Computed values

At the HISS level, F on O's site in amorphous In-Zn oxide (In:Zn = 5:1) (at an O site originally bonded to Zn at 1.86 Å, Zn at 1.98 Å, In at 2.04 Å) (remark: a learned potential made the glass; not checked against measurements; one site in one model) shows a ΔE_rxn of O vacancy filling (½F2 reference, charge 0 → +1, EF = EC, negative when favored) of -3.76 eV and a ΔE_rxn of O vacancy filling (½F2 reference, charge +2 → +1, EF = EC, negative when favored) of -4.97 eV.